Simulation summary

gadolinium(III) nitride (001) (No. 225), 4.9 Å film by LDA -> ⟨dNN⟩ 2.226 Å, slab thickness between the outermost nuclei 2.358 Å, shortest nearest-neighbor distance 2.226 Å
molybdenum, (001) slab, about 8 Å thick, with W for the outermost Mo by PBE -> ⟨dNN⟩ 2.663 Å, thickness between the outermost atoms 6.042 Å, dNN between a substituted site and the rest of the film 2.641 Å
titanium(IV) oxide(B) (No. 12), (110) face, 10.6 Å film by LDA -> ⟨dNN⟩ 1.811 Å, slab thickness between the outermost nuclei 9.679 Å, shortest nearest-neighbor distance 1.745 Å
Hf4Se4Te3S (No. 156), 2D slab, 1 layer by PBE+D3(BJ) -> ⟨dNN⟩ 2.673 Å, thickness between the outermost atoms 3.430 Å, lattice constant a 7.545 Å
TlGaSeTe (No. 160), 2D slab, 4 layers by PBE+D3(BJ) -> ⟨dNN⟩ 2.674 Å, thickness between the outermost atoms 29.80 Å, mean layer spacing 8.185 Å
NaBeAs (11-20) (No. 194), 9.6 Å film by r²SCAN -> ⟨dNN⟩ 2.387 Å, slab thickness between the outermost nuclei 7.969 Å, shortest nearest-neighbor distance 2.046 Å
LiTa2S4 (No. 164), 2D slab, 1 layer by PBE+D3(BJ) -> ⟨dNN⟩ 2.474 Å, thickness between the outermost atoms 9.463 Å, lattice constant a 3.321 Å
BeGeAs2 (R3m), (11-20) surface, 5.8 Å film by PBE -> ⟨dNN⟩ 2.297 Å, slab thickness between the outermost nuclei 4.319 Å, shortest nearest-neighbor distance 2.200 Å
niobium(IV) carbide (110) (No. 216), 6.8 Å film by PBE -> ⟨dNN⟩ 2.031 Å, slab thickness between the outermost nuclei 5.136 Å, shortest nearest-neighbor distance 2.017 Å
marcasite-type copper diselenide (010), 15.3 Å film by PBEsol -> ⟨dNN⟩ 2.408 Å, slab thickness between the outermost nuclei 13.71 Å, shortest nearest-neighbor distance 2.345 Å
ordered Sc0.6Al0.4N (110) (No. 139), 8.7 Å film by PBEsol -> ⟨dNN⟩ 2.068 Å, slab thickness between the outermost nuclei 6.574 Å, shortest nearest-neighbor distance 1.981 Å
NbRu3Al2 (10-10) (No. 164), 7.5 Å film by PBE -> ⟨dNN⟩ 2.575 Å, slab thickness between the outermost nuclei 6.045 Å, shortest nearest-neighbor distance 2.550 Å
ZnIn2 (I4/mcm), (101) surface, 6.5 Å film by PBE -> ⟨dNN⟩ 2.872 Å, slab thickness between the outermost nuclei 5.294 Å, shortest nearest-neighbor distance 2.701 Å
Pt3NiSi4 (P21/m), (010) surface, 7.1 Å film by r²SCAN -> ⟨dNN⟩ 2.305 Å, slab thickness between the outermost nuclei 5.410 Å, shortest nearest-neighbor distance 2.182 Å
MgAl5 (010) (No. 12), 5.8 Å film by PBEsol -> ⟨dNN⟩ 2.808 Å, slab thickness between the outermost nuclei 4.783 Å, shortest nearest-neighbor distance 2.764 Å
rock-salt strontium monosulfide (001) (No. 225), 17.9 Å film by PBEsol -> ⟨dNN⟩ 2.965 Å, slab thickness between the outermost nuclei 14.94 Å, shortest nearest-neighbor distance 2.928 Å